First-principles data

Within r2SCAN, intermetallic Y₄Al₅Zn (Amm2) is found to have a density of 4.135 g/cm³, a mean distance to the nearest neighbour of 2.800 Å, a lattice constant a of 4.471 Å, a lattice constant b of 3.674 Å, a lattice constant c of 27.18 Å and a mean distance from Al to its 2 nearest neighbours of 2.613 Å.